Computed values

Q: What does DFT-r2SCAN give for ScPd12In3 (space group P4/mmm)?
A: The absorption cross section per unit volume of a small sphere in water from 400 to 700 nm is 15 μm²/μm³ and the absorption cross section per unit volume of a small sphere in water from 700 to 1350 nm is 5.2 μm²/μm³.

Q: What does DFT-r2SCAN give for NiRh2Zn8 (space group Immm)?
A: The absorption cross section per unit volume of a small sphere in water from 400 to 700 nm is 20 μm²/μm³ and the absorption cross section per unit volume of a small sphere in water from 700 to 1350 nm is 5.3 μm²/μm³.

Q: What does DFT-r2SCAN give for La2NiAuC (space group P4/mmm)?
A: The absorption cross section per unit volume of a small sphere in water from 400 to 700 nm is 27 μm²/μm³ and the absorption cross section per unit volume of a small sphere in water from 700 to 1350 nm is 8.1 μm²/μm³.

Task: estimate the DFT-r2SCAN result for Y3Pd2AuIn3 (space group P-62m).
Answer: absorption cross section per unit volume of a small sphere in water from 400 to 700 nm 16 μm²/μm³ and absorption cross section per unit volume of a small sphere in water from 700 to 1350 nm 4.7 μm²/μm³

Task: estimate the r²SCAN+rVV10 result for CuSnOS (space group P4/nmm).
Answer: absorption cross section per unit volume of a small sphere in water from 400 to 700 nm 9.3 μm²/μm³ and absorption cross section per unit volume of a small sphere in water from 700 to 1350 nm 22 μm²/μm³

Q: What does DFT-r2SCAN give for Sc5NbN6 (space group C2/m)?
A: The absorption cross section per unit volume of a small sphere in water from 400 to 700 nm is 12 μm²/μm³ and the absorption cross section per unit volume of a small sphere in water from 700 to 1350 nm is 27 μm²/μm³.

Task: estimate the DFT-r2SCAN result for Ba2Ir3As4 (space group Fmmm).
Answer: absorption cross section per unit volume of a small sphere in water from 400 to 700 nm 7.8 μm²/μm³ and absorption cross section per unit volume of a small sphere in water from 700 to 1350 nm 2.1 μm²/μm³

Q: What does DFT-r2SCAN give for Pd12CuBi3 (space group P4/mmm)?
A: The absorption cross section per unit volume of a small sphere in water from 400 to 700 nm is 12 μm²/μm³ and the absorption cross section per unit volume of a small sphere in water from 700 to 1350 nm is 3.2 μm²/μm³.

Task: estimate the DFT-r2SCAN result for EuMgPd (space group Pnma).
Answer: absorption cross section per unit volume of a small sphere in water from 400 to 700 nm 26 μm²/μm³ and absorption cross section per unit volume of a small sphere in water from 700 to 1350 nm 5.5 μm²/μm³

Q: What does DFT-r2SCAN give for Sr3Pt2Si2 (space group Immm)?
A: The absorption cross section per unit volume of a small sphere in water from 400 to 700 nm is 25 μm²/μm³ and the absorption cross section per unit volume of a small sphere in water from 700 to 1350 nm is 4.6 μm²/μm³.

Q: What does DFT-r2SCAN give for YAgIn2 (space group P4/mmm)?
A: The absorption cross section per unit volume of a small sphere in water from 400 to 700 nm is 17 μm²/μm³ and the absorption cross section per unit volume of a small sphere in water from 700 to 1350 nm is 5.8 μm²/μm³.

Task: estimate the DFT-r2SCAN result for Hf2NbRu3 (space group P4/mmm).
Answer: absorption cross section per unit volume of a small sphere in water from 400 to 700 nm 9.1 μm²/μm³ and absorption cross section per unit volume of a small sphere in water from 700 to 1350 nm 5.0 μm²/μm³